First-principles data

| crystal | symmetry | system | functional | remark | result | experiment |
|---|---|---|---|---|---|---|
| BaGe6 | Cmcm | - | DFT (LDA) | doubtful: it includes the strain energy of another functional's geometry | formation enthalpy -0.24 eV per atom | - |
| NbMoWReSe8 | Pmm2 | +1.5% biaxial strain in the (010) plane | TM | - | density of states within about 0.4 eV of the Fermi energy 0.414 states/eV per atom | - |
| Tl2SeCl4Br2 | I4/mmm | -3% biaxial strain in the (001) plane | DFT-PBEsol | - | atomic volume 26.2 Å³/atom | - |
| V5S8 | C2/m | - | TM | - | net magnetic moment μ 0.67 Bohr magnetons per atom | - |
| ordered GeSe0.5Te0.5 | Pmn21 | - | vdW-DF3-opt1 | - | atomic volume 25.2 Å³/atom | - |
| ScSb | P63/mmc | started as wurtzite | HISS | - | bulk modulus K 56 GPa | ScSb (Fm-3m): bulk modulus = 58 GPa |
| CuCs5O2Te | P4/mmm | - | DFT-PBEsol | doubtful | reciprocal of the direction-averaged inverse hole effective mass 2.103 m_0 | - |
| Cd3Be2Se4Te | R3m | +2% uniaxial strain along [0001] | hybrid DFT (HSE06) | - | average strain perpendicular to the loading direction -0.641 % | - |
| Rh2CrCd | P4/mmm | - | hybrid DFT (HSE06) | doubtful: a missing or small moment may come from starting with too little spin, or none | density of states within about 0.2 eV of the Fermi energy 0.570 states/eV per atom; G_Hill 93.80 GPa; Young's modulus (Voigt–Reuss–Hill average) 243.3 GPa; C11 377.4 GPa; C12 100.7 GPa; C13 139.9 GPa | - |
| ordered Mg0.5Hg0.5S | P3m1 | - | DFT-PBEsol | - | calculated density 5.000 g/cm3; average distance from each atom to its closest neighbor 2.479 Å; unit-cell edge length a 4.098 Å; lattice constant c 6.598 Å; mean bond length between the Hg site and its 4 nearest neighbours 2.537 Å | - |
| Sn3InPd2Ca2 | Cm | - | DFT (r2SCAN) | - | atomic volume 23.0 Å³/atom | - |
| AlPd2Ti2Sb | Ama2 | P = 2.5 GPa | SG4 | - | atomic volume 18.0 Å³/atom | - |
| CdPt3Mg4 | P4/mmm | - | PET-OMat-S (machine-learned potential) | - | G_Hill 36.88 GPa; Young's modulus (Voigt–Reuss–Hill average) 98.14 GPa; C11 149.3 GPa; C12 59.54 GPa; C13 86.99 GPa; C33 105.8 GPa | - |
| Na2SrSe2 | P-3m1 | - | r2SCAN0 | - | calculated minimum vertical band gap 4.339 eV | - |
| AlGa2BiN4 | Fmm2 | - | MACE-MPA-0 (machine-learned potential) | - | total-energy difference E − E(ordered I-4) -10.88 meV/atom | - |
| NbHf2ScO8 | I-4m2 | - | hybrid DFT (HSE06) | - | calculated bandgap 4.25 eV | - |